First-principles data

Compound & Symmetry & Case & Theory & Remark & Result \\
\hline
monoclinic zirconium(IV) oxide & No. 14 & F-Y pair (F$_\text{O}$–Y$_\text{Zr}$), charge -1, spin 1/2, on the O site with 3 Zr at a mean 2.09 Å, about C1 symmetry, nucleus: F with 2 Zr at 2.18 to 2.24 Å, 1 Y at 2.24 Å and 1 O at 2.51 Å, part of the defect, 2.18 Å from the atom with the most spin & HSE06 & in a test radical the isotropic part was over 25% off the all-electron value & isotropic ¹⁹F hyperfine coupling a 6.85 MHz; axial ¹⁹F hyperfine coupling b (A∥ = a + 2b) 7.22 MHz \\
B1 magnesium monoxide & - & F-vacancy pair (F$_\text{O}$–V$_\text{Mg}$), charge 0, spin 1/2, about C4v symmetry, nucleus: F with 5 Mg at 2.07 to 2.18 Å, part of the defect, 4.31 Å from the atom with the most spin & DD-PBE0 on HSE06 geometries & HSE06, which gave the structure, may spread the hole too far & isotropic ¹⁹F hyperfine coupling a 0.09 MHz; axial ¹⁹F hyperfine coupling b (A∥ = a + 2b) 0.83 MHz; net spin on the atom (in its Voronoi cell) 0.000 electrons \\
cubic Y2O3 & Ia-3 & F on O's site next to F on O's site, charge -1, spin 1/2, about C1 symmetry, nucleus: F with 4 Y at 2.34 to 2.49 Å and 1 F at 2.49 Å, part of the defect, 2.34 Å from the atom with the most spin & DD-PBE0 on HSE06 geometries & - & isotropic ¹⁹F hyperfine coupling a 5.92 MHz; axial ¹⁹F hyperfine coupling b (A∥ = a + 2b) 1.59 MHz; net spin on the atom (in its Voronoi cell) 0.002 electrons \\
HfZrO4 & Pc & F on O's site next to Ti on Hf's site, polar orthorhombic phase, Hf and Zr in alternate (001) planes, charge -1, spin 1, on the O site with 2 Hf and 1 Zr at a mean 2.11 Å, about C1 symmetry, nucleus: F with 1 Ti at 2.19 Å, 1 Hf at 2.23 Å, 1 Zr at 2.24 Å and 1 O at 2.47 Å, part of the defect, 2.19 Å from the atom with the most spin & HSE06 & in a test radical the isotropic part was over 25% off the all-electron value & isotropic ¹⁹F hyperfine coupling a -3.45 MHz; axial ¹⁹F hyperfine coupling b (A∥ = a + 2b) -3.13 MHz \\